1. MgZrCu2 (Fm-3m): r2SCAN meta-GGA shear modulus 53.5 GPa, Young's modulus 138 GPa, Poisson ratio 0.29, density 6.30 g/cm³, hydrostatic bulk modulus 110 GPa, universal anisotropy index 0.44